{"formula": "monoclinic HfSnPtSe6", "sg": "Cm, no. 8", "xc": "r²SCAN+D3(BJ)", "mean bond length between the Hf site and its 6 nearest neighbours [Å]": 2.675}
{"formula": "monoclinic Sn3HfO8", "sg": "C2/m, no. 12", "xc": "r²SCAN", "mean bond length between the Hf site and its 6 nearest neighbours [Å]": 2.084}